Cd$_2$HgZnS$_4$ [R3m], +1% uniaxial strain along [1-100]
functional: Stillinger-Weber (force field)
lowest zone-center optical phonon frequency (negative if imaginary): 47.89 cm-1

barium hexafluorostannate [Fm$\bar{3}$m], +1.6% biaxial strain in the (001) plane, other dimensions held
functional: r2SCAN
lowest zone-center optical phonon frequency (negative if imaginary): 38.05 cm-1
average ε$_∞$: 1.772
isotropically averaged refractive index n(λ → ∞): 1.331
optical birefringence (extraordinary minus ordinary): 0.003

RbBaBO$_3$ [C2/m]
functional: PBEsol
lowest zone-center optical phonon frequency (negative if imaginary): -78.13 cm-1
average ε$_∞$: 3.269
isotropically averaged refractive index n(λ → ∞): 1.808

TiSiO4 [P2/c]
functional: PET-OMat-S (machine-learned potential)
lowest zone-center optical phonon frequency (negative if imaginary): 162.3 cm-1
lattice thermal conductivity (κ$_{xx}$ + κ$_{yy}$ + κ$_{zz}$)/3 at 300 K: 7.463 W/mK
orientation-averaged phonon thermal conductivity at 300 K for isotopically pure material: 7.495 W/mK